First-principles data

OH-terminated amorphous SiO<sub>2</sub> (4.1 OH nm⁻²), reaction C4H10O3P* + H2O → BuPO3H2 + OH* at a full inhibitor layer of butylphosphonic acid (bound by BuPO3H2 + OH* → PC4H10O3* + H2O; 3.4 per nm²), 1.45 nm² cell, gas at 10 Pa
functional: transition-state theory on ωB97M-V//r2SCAN+rVV10
remark: r2SCAN+rVV10 missed its lab check on layers' densities and losses; one patch of a glass that a learned potential made; the slab has a lower form
E<sub>A</sub> (Arrhenius) for volatile product desorption at 250 °C: 1.09 eV
log10[k<sub>des</sub>(product) (s⁻¹)] at 250 °C: 9.3

amorphous Si<sub>3</sub>N<sub>4</sub> surface with 4.3 NH<sub>2</sub> nm⁻² and 4.3 NH nm⁻², reaction N-H* + HfCpCl3 → N-Hf(C5H5)Cl2* + HCl (HfCpCl3 = trichloro(cyclopentadienyl)hafnium), 1.16 nm² cell, gas at 10 Pa
functional: transition-state theory on r2SCAN+rVV10
remark: not checked against measurements; its edge-sharing tetrahedra may be unusually reactive; one patch of a glass that a learned potential made; the adsorbed by-product has given its proton to another atom; the slab has a lower form
E<sub>A</sub> (Arrhenius) for volatile product desorption at 250 °C: 0.53 eV
log10(ν<sub>des</sub> / s⁻¹) of the gaseous product at 250 °C: 16.6
log10[k<sub>des</sub>(product) (s⁻¹)] at 250 °C: 11.5

amorphous TiO2 with 4.1 OH per nm², reaction O-H* + Ti(NMe2)4 → O-Ti(NMe2)3* + HNMe2 (Ti(NMe2)4 = tetrakis(dimethylamido)titanium) at a full inhibitor layer of aniline (bound by aniline + OH* → C6H6N* + H2O; 2.7 per nm²), 1.46 nm² cell, gas at 10 Pa
functional: transition-state theory on HSE06-D3(BJ)//r2SCAN+rVV10
remark: not checked against measurements; a surface atom is drawn up, over an unknown barrier; one patch of a glass that a learned potential made; with estimated vibrations
E<sub>A</sub> (Arrhenius) for volatile product desorption at 250 °C: 1.09 eV
log10[k<sub>des</sub>(product) (s⁻¹)] at 250 °C: 7.7

amorphous HfO2 with 6.7 OH per nm², reaction O-H* + Hf(OtBu)4 → O-Hf(OtBu)3* + tBuOH (Hf(OtBu)4 = tetrakis(tert-butoxo)hafnium), 2.39 nm² cell, gas at 10 Pa
functional: transition-state theory on optB88-vdW//r2SCAN+rVV10
remark: not checked against measurements; includes a surface proton's move; one patch of a glass that a learned potential made
E<sub>A</sub> (Arrhenius) for volatile product desorption at 250 °C: 0.76 eV
log10[k<sub>des</sub>(product) (s⁻¹)] at 250 °C: 11.8

OH-terminated amorphous Al<sub>2</sub>O<sub>3</sub> (7.2 OH nm⁻²), reaction [C2H5S2]* + MoO2Cl2 → Cl* + [C2H5S2]MoO2Cl at a full inhibitor layer of 1,2-ethanedithiol (bound by ethanedithiol + OH* → C2H5S2* + H2O; 2.7 per nm²), 1.11 nm² cell, gas at 10 Pa
functional: transition-state theory on optB88-vdW//r2SCAN+rVV10
remark: not checked against measurements; in the adsorbed product the ligand only bridges to the surface; one patch of a glass that a learned potential made; the separated products may be too high; the slab has a lower form; with estimated vibrations
E<sub>A</sub> (Arrhenius) for volatile product desorption at 400 °C: 1.33 eV
log10[k<sub>des</sub>(product) (s⁻¹)] at 400 °C: 10.1

amorphous Ta2O5 with 4.7 OH per nm², reaction C4H10O3P* + H2O → BuPO3H2 + OH* at a full inhibitor layer of butylphosphonic acid (bound by BuPO3H2 + OH* → PC4H10O3* + H2O; 4.7 per nm²), 1.27 nm² cell, gas at 10 Pa
functional: transition-state theory on optB88-vdW//r2SCAN+rVV10
remark: r2SCAN+rVV10 missed its lab check on layers' densities and losses; one patch of a glass that a learned potential made; the reference surface relaxed to a lower form; the slab has a lower form
E<sub>A</sub> (Arrhenius) for volatile product desorption at 250 °C: 1.76 eV
log10[k<sub>des</sub>(product) (s⁻¹)] at 250 °C: 5.1

Cu2O(100) with 5.6 bridging OH per nm² (a model of copper's native oxide), reaction O-H* + MoOF4 → O-MoOF3* + HF, 1.43 nm² cell, gas at 10 Pa
functional: transition-state theory on optB88-vdW//r2SCAN+rVV10
remark: not checked against measurements
E<sub>A</sub> (Arrhenius) for volatile product desorption at 250 °C: 0.33 eV
log10[k<sub>des</sub>(product) (s⁻¹)] at 250 °C: 12.3